1. cubic platinum (Pt) (space group Fm-3m, #225), brittle cleavage along a (111) sheet of Si solutes occupying Pt lattice sites, 3.72 Si atoms/nm² (1 per 4 primitive surface cells), charge-neutral supercell, cleaved between atomic layers 2.27 Å apart: PBEsol on rescaled r²SCAN geometries (remark: not checked against measurements) change in the rigid work of separation per Si atom (from the pure crystal's) 0.19 eV, peak traction (in rigid separation, estimated at r2SCAN's peak opening) 30.8 GPa, relative change in the peak traction (from the pure crystal's, estimated at r2SCAN's peak opening) 0.3 %